DFT results

Q: What does r2SCAN give for tetragonal CoRh₃Ga₂ (space group P4/mmm, tetragonal)?
A: The site moments (Co) is 2.27 μB.

Q: What does r2SCAN give for monoclinic RbScSiO₄ (space group P2₁/m, monoclinic)?
A: The energy above hull is 69 meV/atom, the cohesive energy is 6.04 eV/atom and the density is 3.54 g/cm³.

Q: What does r2SCAN give for monoclinic Mg₈Pd₂In (space group C2/m, monoclinic)?
A: The states at the Fermi level per eV per atom of its element (Pd 4d) is 0.085, the states at the Fermi level per eV per atom of its element (In 5s) is 0.044 and the states at the Fermi level per eV per atom of its element (In 5p) is 0.50.

Task: estimate the r2SCAN result for monoclinic K₂Tl₂PtO₆ (space group C2/m, monoclinic).
Answer: elastic constant (C44) 15.5 GPa, elastic constant (C55) 23.3 GPa, elastic constant (C66) 48.7 GPa, elastic constant (C15) -5.7 GPa, elastic constant (C25) -0.9 GPa and elastic constant (C35) -6.6 GPa

Q: What does r2SCAN give for monoclinic Ba₃SbO₆ (space group P2₁/c, monoclinic)?
A: The nearest neighbours (Sb–O) is 1.99 Å and the nearest neighbours (Ba–O) is 2.57 Å.

Q: What does r2SCAN+rVV10 give for TlAgHgS2 (space group C2/m)?
A: The electrons per atom (filled shells, Tl 6s) is 1.8, the band centre from the valence band top (filled shells, Tl 6s) is -4.78 eV, the electrons per atom (filled shells, Tl 6p) is 1.1, the electrons per atom (filled shells, Ag 4d) is 9.8, the band centre from the valence band top (filled shells, Ag 4d) is -3.76 eV and the electrons per atom (filled shells, Hg 5d) is 9.9.

Q: What does r2SCAN give for tetragonal Ba₃Fe₂O₅Te (space group P4/mmm, tetragonal)?
A: The mean Bader charge (Ba) is 1.49 e, the mean Bader charge (Fe) is 1.70 e, the mean Bader charge (O) is -1.31 e and the mean Bader charge (Te) is -1.33 e.

Task: estimate the r2SCAN result for monoclinic La₂Mg₃Co₂Al (space group Cm, monoclinic).
Answer: nearest neighbours (La–Co) 2.24 Å, nearest neighbours (Co–Al) 2.61 Å and nearest neighbours (Mg–Co) 2.61 Å